DFT results

crystal  symmetry  system  functional  remark  result
V15Co  Cmmm  -  r2SCAN  -  unit-cell edge length a 5.911 Å; unit-cell edge length b 8.396 Å; length of lattice vector c 8.362 Å
ScYN2  R-3m, rhombohedral  neutral V(N), 28-atom cell, from the pure elements  r2SCAN+rVV10  -  formation energy 3.93 eV
Sn6Cu5Au  R-3, rhombohedral  (11-20) surface plane, 10.8 Å film  EV93  -  WF 3.89 eV
Sn2Pd3Ag3  Pmm2, orthorhombic  -  HSE06  -  density of states within about 0.4 eV of the Fermi energy 0.313 states/eV per atom
ErSCl  Pmmn, orthorhombic  -  HSE06+D3(BJ)  -  calculated band gap 3.38 eV
NiIr2La2  C2/m, monoclinic  Ag(Ir), 1 in 12  PET-OMat-S (machine-learned potential)  -  energy of substitution 0.92 eV
In2SnGeTe4  P2/m  Bi substituting for Te (next to 2 Ge, 3 In and 1 Sn), 6.25% Bi  HSE06  -  density of states within about 0.4 eV of the Fermi energy 0.350 states/eV per atom
Ti3ZrGe2  I4mm, tetragonal  -  PET-MAD-S 1.6 (machine-learned potential)  -  wavenumber of the lowest-lying optical phonon at the Brillouin zone centre (negative if imaginary) 107.9 cm-1
Hf2CN4  P-3m1, trigonal  -  PBEsol  -  elastic stiffness c13 117.2 GPa; elastic stiffness c33 337.9 GPa; elastic stiffness c44 15.64 GPa; ν (Hill average) 0.413; isotropic aggregate V_P 5.153 km s⁻¹; shear sound speed (polycrystalline) 1.980 km s⁻¹
Zn3Pt2Pd2Sc2  Cm, monoclinic  -  SCAN+rVV10  -  power reflection coefficient at 589 nm 57.27 %; n at 589 nm 2.386; k at 589 nm 3.297; n at 193 nm 1.510; k at 193 nm 2.080
MoTa6  I4/mmm, tetragonal  (101) surface plane, 9.6 Å film  HSE06  -  WF 3.68 eV
Ta4Se5S3  Cm, monoclinic  -  LDA  doubtful: it includes the strain energy of another functional's geometry  formation enthalpy -0.95 eV atom⁻¹